{"compound": "ordered Mg0.5Zn0.5O", "space_group": "Cmmm", "method": "DFT-LDA", "shear modulus (Hill average) [GPa]": 28.80, "Young's modulus (Hill average) [GPa]": 80.44}
{"compound": "HfGeO4 (hafnium germanate)", "space_group": "Cmmm", "system": "(100) surface, slab thickness = 6.5 Å", "method": "DFT-LDA", "surface energy [J/m²]": 1.02}
{"compound": "Hg3Zn4Se2Te5", "space_group": "Cm", "system": "substitutional gallium on the zinc site (site 4 of 4), 1-in-12 replacement", "method": "DFT (PBEsol)", "calculated gap between filled and empty levels [eV]": 0.000}
{"compound": "Cu2GaAlO4", "space_group": "Pnnm", "system": "(001) surface, slab thickness = 5.8 Å", "method": "DFT (PBEsol)", "surface energy [J/m²]": 1.16}